GeSi₃ [P4̄m2], point defect Ir_{Si}, ordered alloy, 1c site with 4 Si nearest neighbors at an average distance of 2.36 Å, under the growth conditions most favorable for the defect, Δμ_Ir = -1.78 eV and Δμ_Si = 0 eV relative to the elemental phases by r²SCAN with HSE06 band edges (remark: not checked against measurements) => defect formation energy of the +1 charge state for EF at the valence band edge 1.63 eV, defect formation energy of the 0 charge state for EF at the valence band edge 2.14 eV, defect formation energy of the -1 charge state for EF at the valence band edge 2.96 eV, ΔHf (EF = E_VBM + Eg/2) 2.09 eV
Si₂ON₂ [Cmc2₁], point defect Se_{O}, best-case growth conditions for incorporation, μ_Se = -0.77 eV and μ_O = -4.66 eV with the elemental standard states as zero by r²SCAN with HSE06 band edges (remark: not converged with the cell's size; an unsure finite-size correction; not checked against measurements) => defect formation energy of the +2 charge state for EF at the valence band edge 0.32 eV
2H-MoS₂, point defect Cu_{Mo}, best-case growth conditions for incorporation, μ_Cu = -0.49 eV and μ_Mo = -2.83 eV with the elemental standard states as zero by r²SCAN+rVV10 with HSE06 band edges (remark: not checked against measurements) => defect formation energy of the +1 charge state for EF at the valence band edge 3.69 eV, defect formation energy of the 0 charge state for EF at the valence band edge 3.66 eV, defect formation energy of the -1 charge state for EF at the valence band edge 4.19 eV, defect formation energy of the -2 charge state for EF at the valence band edge 5.29 eV, defect formation energy of the -3 charge state for EF at the valence band edge 6.95 eV, ΔHf (EF = E_VBM + Eg/2) 3.45 eV
AlSb, point defect Niᵢ, dopant-favourable growth limit, μ_Ni − μ_Ni(elemental) = -0.86 eV by r²SCAN+rVV10 with HSE06 band edges (remark: a lower state may be missing; not checked against measurements) => defect formation energy of the +1 charge state for EF at the valence band edge 1.78 eV, defect formation energy of the 0 charge state for EF at the valence band edge 2.07 eV, defect formation energy of the -1 charge state for EF at the valence band edge 3.82 eV, defect formation energy of the -2 charge state for EF at the valence band edge 5.19 eV, ΔHf (EF = E_VBM + Eg/2) 2.07 eV
β-Ga₂O₃, point defect Ba_{Ga}, 4i Wyckoff site, 4 O neighbours, mean distance 1.85 Å, most favourable growth conditions, Δμ_Ba = -5.81 eV and Δμ_Ga = -3.57 eV relative to the elemental phases by r²SCAN with HSE06 band edges (remark: not converged with the cell's size; not checked against measurements) => defect formation energy of the +2 charge state for EF at the valence band edge 2.73 eV, defect formation energy of the +1 charge state for EF at the valence band edge 4.86 eV, defect formation energy of the -1 charge state for EF at the valence band edge 7.57 eV, ΔHf (EF = E_VBM + Eg/2) 5.48 eV
zinc-blende GaSb [F-43m], interstitial P, in the growth that favours it most, with chemical potentials relative to the elements of -0.61 eV for P by r²SCAN+rVV10 with HSE06 band edges (remark: an unsure finite-size correction; not converged with the cell's size; a lower state may be missing; not checked against measurements) => defect formation energy of the 0 charge state for EF at the valence band edge 3.21 eV, ΔHf (EF = E_VBM + Eg/2) 3.21 eV
beta-MoSi2 [P6222], interstitial Ag, in the growth that favours it most, with chemical potentials relative to the elements of 0 eV for Ag by r²SCAN with HSE06 band edges (remark: an unsure finite-size correction; a lower state may be missing; not checked against measurements) => defect formation energy of the +1 charge state for EF at the valence band edge 7.12 eV, defect formation energy of the -1 charge state for EF at the valence band edge 8.02 eV, ΔHf (EF = E_VBM + Eg/2) 7.39 eV
2H-WSe₂, point defect Co_{W}, best-case growth conditions for incorporation, μ_Co = -0.26 eV and μ_W = -0.95 eV with the elemental standard states as zero by r²SCAN+rVV10 with HSE06 band edges (remark: not checked against measurements) => defect formation energy of the +1 charge state for EF at the valence band edge 2.32 eV, defect formation energy of the 0 charge state for EF at the valence band edge 2.44 eV, defect formation energy of the -1 charge state for EF at the valence band edge 3.23 eV, defect formation energy of the -2 charge state for EF at the valence band edge 4.31 eV, defect formation energy of the -3 charge state for EF at the valence band edge 6.22 eV, ΔHf (EF = E_VBM + Eg/2) 2.44 eV
wurtzite BeO, point defect Ti_{Be}, Δμi = 0 for all elements, relative to the elemental phases by HSE06 (remark: a hybrid suits this metal reservoir poorly; not checked against measurements) => defect formation energy of the -4 charge state for EF at the valence band edge 39.03 eV
InP, point defect Au_{In}, best-case growth conditions for incorporation, μ_Au = -0.04 eV and μ_In = -0.49 eV with the elemental standard states as zero by r²SCAN+rVV10 with HSE06 band edges (remark: not checked against measurements) => defect formation energy of the 0 charge state for EF at the valence band edge 1.99 eV, defect formation energy of the -1 charge state for EF at the valence band edge 2.54 eV, defect formation energy of the -2 charge state for EF at the valence band edge 3.52 eV, ΔHf (EF = E_VBM + Eg/2) 1.84 eV
LiNbO3-type LiTaO₃, point defect Hᵢ, dopant-favourable growth limit, μ_H − μ_H(elemental) = -0.71 eV by r²SCAN with HSE06 band edges (remark: a lower state may be missing; not checked against measurements) => defect formation energy of the +1 charge state for EF at the valence band edge -2.54 eV, defect formation energy of the -1 charge state for EF at the valence band edge 6.61 eV, ΔHf (EF = E_VBM + Eg/2) 0.18 eV
trigonal Te [P3₁21], point defect Niᵢ, dopant-favourable growth limit, μ_Ni − μ_Ni(elemental) = -0.73 eV by r²SCAN+rVV10 with HSE06 band edges (remark: an unsure finite-size correction; a lower state may be missing; not checked against measurements) => defect formation energy of the +1 charge state for EF at the valence band edge 1.18 eV, defect formation energy of the 0 charge state for EF at the valence band edge 1.32 eV, ΔHf (EF = E_VBM + Eg/2) 1.32 eV